Calculated properties

compound & space group & system & functional & remark & result \\
\hline
PdInPb & F-43m & - & r²SCAN & - & width of the photon-energy interval showing hyperbolic behaviour 0.00 eV; C* 4; lightness L* 90; a* value -2; CIE 1976 colour parameter b* 3; minimum ħω_p over polarizations 7.15 eV \\
LiRh2Sn & Fm-3m & - & PBEsol & - & ρ(300 K) for 8 nm × 8 nm wire 19.3 μΩ-cm \\
Cs2LaLuS4 & P-3m1 & - & r2SCAN+rVV10 & without LO-TO splitting & highest phonon wavenumber at q = 0 (without LO–TO splitting) 285 cm-1 \\
AgTiO2F & Ima2 & - & r²SCAN & - & optical dielectric constant calculated with r2SCAN 5.61 \\
AcPd2Pb & Fm-3m & - & r²SCAN & - & heat of formation -0.6 eV per atom \\
CeTh2O4Se2 & I4/mmm & temperature: 300 & Boltzmann equation in PET-OMat (on a structure that the potential relaxed and DFT didn't) & - & phonon mean-free-path at a normalised accumulated thermal conductivity of 0.5 at 300 K (Peierls–Boltzmann equation, ML interatomic potential) 18.6 nm \\
lanthanum aluminum germanide & P63/mmc & - & r²SCAN & - & ρ 5.58 g cm⁻³; cohesive energy 4.58 eV per atom; D(EF) 0.283 per eV per atom \\
Sr3Hg11Te2 & R-3m & wavelength: 633, thickness: 10 & r2SCAN+rVV10, for the best-conducting or the mean polarisation & - & first plasmon energy Ep (best-conducting or mean polarisation) 9.52 eV \\
Ba2CdWO6 & C2/m & - & HSE06 & - & magnetization M 0.0 μB/atom \\
BaSbS2F & Pmn21 & - & HSE06 & - & calculated minimum direct band gap 1.15 eV; calculated E_gap with SO coupling 1.09 eV \\
1T-Sc2CCl2 & - & - & r2SCAN+D4 & - & conduction-band effective mass 0.63 m₀ \\
ZnGeS2 & Pnma & - & HSE06 & - & calculated band gap 2.1 eV \\
Lu4(BO3)2(CO3)3 & C2/c & - & r²SCAN & - & heat of formation -2.7 eV per atom \\
PtPo2 & P-3m1 & - & r2SCAN+rVV10 & - & ρ 12.28 g cm⁻³; decomposition energy (negative if stable) -55 meV/atom; cohesive energy 3.96 eV per atom; D(EF) 0.43 per eV per atom \\
ScZr2ON2 & I4/mmm & - & PBE & - & magnetization M 0.0 μB/atom \\
LiZrPt2 & Fm-3m & - & r²SCAN & - & ρ 12.46 g cm⁻³; decomposition energy (negative if stable) 44 meV/atom; cohesive energy 5.60 eV per atom; D(EF) 0.46 per eV per atom \\
Li3SrAlTe4 & Pnma & - & r²SCAN & - & V/N 30 Å^3/atom \\
RbGeBr3 & R3m & - & HSE06 & - & calculated minimum direct band gap 1.03 eV \\
SrGeP2S6 & P21 & - & r2SCAN+rVV10 & - & heat of formation -0.8 eV per atom \\
Zn2H3(BF4) & Pmn21 & - & r2SCAN+rVV10 & - & heat of formation -1.6 eV per atom \\
ScPa3N6 & R-3 & - & r²SCAN & - & ρ 9.07 g cm⁻³; decomposition energy (negative if stable) 61 meV/atom; cohesive energy 7.10 eV per atom \\
K2BiCuCl6 & R3 & - & r2SCAN+rVV10 & - & lowest zone-center optical phonon frequency 45 cm-1; max. Gamma-point phonon frequency (incl. LO/TO splitting) 285 cm-1 \\
KLa2CuTeS3 & Cmcm & - & HSE06 & - & calculated minimum direct band gap 2.37 eV \\
Sr2Mg2P2Te & R-3m & - & r2SCAN+rVV10 & - & magnetization M 0.0 μB/atom \\
Li5MgSi2 & P-4m2 & - & PBEsol & - & resistivity ρ at 300 K 15 μΩ-cm \\
LiCuO2 & P21/c & - & r2SCAN, of the electrons alone, at long wavelengths & - & birefringence 0.901; refractive index n 3.286 \\
YCuAsI & P-3m1 & - & HSE06 & - & magnetization M 0.0 μB/atom \\
CsZnBr3 & R3m & - & r²SCAN & - & V/N 36 Å^3/atom \\
RbMgSF & Cmcm & - & r2SCAN+rVV10 & - & magnetization M 0.0 μB/atom \\
Li3PtSi & R3m & - & r²SCAN & - & heat of formation -0.6 eV per atom \\
TlCrS2 & R-3m & - & HSE06 & - & calculated minimum direct band gap 1.68 eV \\
TlCuO & Cmcm & - & r²SCAN & - & conduction-band effective mass 0.18 m₀ \\